| Compound | Space group | Case | Theory | Remark | Electron effective mass [m_0] | lab value |
|---|---|---|---|---|---|---|
| C2ClNO | P-1, triclinic | - | vdW-DF-C09 | - | 3.51 | - |
| CdAl4Sb4Se | R3m, rhombohedral | - | PBEsol | - | 0.10 | - |
| Pb2SeBr2 | R-3m, rhombohedral | -1.2% uniaxial deformation along [1-100] | rev-vdW-DF2 | - | 0.26 | - |
| rubidium tantalum sulfide Rb3TaS4 | I-43m, cubic | in the unit cell of Rb3TaSe4 | optB86b-vdW | - | 0.90 | - |
| corundum-type indium oxide | R-3c, rhombohedral | - | HSE06 | doubtful: the differences between the cells may be largely numerical noise or rounding | 0.20 | In2O3 (Ia-3): electron mass = 0.3 m_e (crystalline) |
| SnGeSSe | Pm | +1.5% shear strain between [100] and [001] | r2SCAN+rVV10 | - | 0.31 | - |
| CuNCO | P21/m, monoclinic | biaxially strained by -1.5% in the (001) plane | r2SCAN+D3(BJ) | - | 1.06 | - |
| Na2ScAsSe2S2 | P2/m | on the lattice of Na2ScSbSe2S2 | HSE06 | doubtful | 0.27 | - |
| C5FeO5 | C2/c, monoclinic | biaxially strained by +2.4% in the (100) plane | r2SCAN+rVV10 | - | 3.97 | - |
| gold indium sulfide AuInS2 | P42/m, tetragonal | biaxially strained by +1% in the (001) plane | r²SCAN | doubtful: it relaxed to a cell whose proportions differ from the given one's by over 8% | 1.96 | - |
| W4SeTe7 | Pm | - | r2SCAN+rVV10 | - | 0.62 | - |
| Ge3C4 | C2/m, monoclinic | - | GFN1-xTB (tight binding) | doubtful | 0.65 | - |
| Fr3HBr2 | P-3m1, trigonal | - | PBEsol | - | 0.40 | - |
| BaCu2O2 | I41/amd | +2% uniaxial strain along [100] | r²SCAN | - | 0.37 | - |
| carbon disulfide | Pbcn, orthorhombic | - | LDA | - | 0.99 | - |
| C6H2Cl2N2O | P212121 | on the lattice of C6H2Br2N2O | rVV10 | - | 4.79 | - |